Computed values

* monoclinic HfO2 (space group No. 14), tungsten at the hafnium position adjacent to a vacant hafnium site, charge -1, spin 1/2, about C1 symmetry, nucleus: Hf with 7 O at 2.04 to 2.26 Å, 4.28 Å from the atom with the most spin: PBEsol on HSE06 geometries (remark: this charge is never the stable one; the isotropic part lacks core polarization) Hf-177 isotropic HFCC 1.59 MHz, axial part (A∥ − A_iso)/2 of the ¹⁷⁷Hf hyperfine tensor 0.52 MHz